Computed values

Formula & Symmetry & Case & Theory & Remark & Result \\
\hline
In5AlP4As2 & Pm & neutral As-on-P antisite (site 3 of 4), 24-atom cell, from the pure elements & r2SCAN meta-GGA & - & formation enthalpy 0.0 eV \\
rubidium copper bromide RbCu₂Br₃ & #63 & Se_Br center (4-fold site), 1/12 substitution & r2SCAN meta-GGA & - & total spin moment per cell 1 μ_B; largest atomic spin magnetic moment 0.153 μ_B \\
MnNiSn & F-43m & - & DFT-LDA & doubtful: it includes the strain energy of another functional's geometry & ΔH_f 0.1 eV per atom \\
(112̄0) V₃PO₇ surface & #160 & 8.0 Å slab & DFT (PBEsol) & - & E_vac − E_F 4.2 eV \\
CdZn4S4Se & I-4m2 & (100) surface, 5.8 Å film & r2SCAN meta-GGA & - & ionisation energy 6.0 eV \\
(101̄0) intermetallic V₂Mo₃Cr₄ surface & #164 & 7.3 Å slab & DFT-LDA & - & E_vac − E_F 4.4 eV \\
cubic Laves phase Co₂Ti & - & Ta_Co center, 1/16 substitution & DFT-LDA & - & average DOS within approximately ±0.4 eV of the Fermi level 1.391 states/eV per atom \\
(010) intermetallic TiCo₆Al₅ surface & #65 & 18.1 Å slab & HSE06 hybrid DFT & - & computed band gap 0.0 eV \\
SnPb₄STe₄ & #8 & Sb_Te center (site 4 of 4), 1/12 substitution & rVV10 & - & substitution energy E_sub 1.2 eV \\
Ni5Pt3Pd6Al2 & C2 & - & r2SCAN meta-GGA & - & mass per unit volume 12.06 g cm⁻³; average nearest-neighbor distance ⟨d_NN⟩ 2.593 Å; lattice parameter a 5.326 Å; cell length b 15.27 Å; c-axis length 5.322 Å; ∠(a, c) of the conventional cell 91.16 degrees \\
Pb3Sn2Se2Te3 & R3m & - & HSE06 hybrid DFT & - & lattice parameter a 4.464 Å; c-axis length 54.69 Å; mass per unit volume 7.387 g cm⁻³; average nearest-neighbor distance ⟨d_NN⟩ 3.121 Å; separation of the closest pair of atoms 3.034 Å \\
indium gallium antimonide InGa₅Sb₆ & #156 & neutral Vac_Ga center (site 5 of 5), cell size N_atoms = 36 & BLYP & doubtful: the moment doesn't fit the electron count, so bands are partly filled on this k-mesh & computed highest occupied to lowest unoccupied eigenvalue gap 0.000 eV \\